{"compound": "α-aluminum(III) oxide", "system": "Y_Al–O_i complex, charge -1, spin 1/2, about C1 symmetry, nucleus: Al with 6 O at 1.84 to 2.02 Å, 1.84 Å from the atom with the most spin", "method": "HSE06", "remark": "this charge is never the stable one", "²⁷Al CQ [MHz]": -5.17, "EFG asymmetry parameter η": 0.88, "Voronoi spin population of the atom [electrons]": -0.008, "PAW-sphere s spin population of the atom [electrons]": -0.002, "p-projected spin magnetization within the atom's PAW sphere [electrons]": -0.004, "integrated d spin density inside the atomic PAW sphere [electrons]": -0.001}